Calculated properties

crystal; system; functional; remark; position of the maximum in the electron ionisation cross-section [eV]
gaseous AlMe(NH3); name: ammine(methyl)aluminium; binary-encounter-Bethe (BEB) theory on G0W0 levels//ωB97X-D3(BJ); not checked against measurements; 57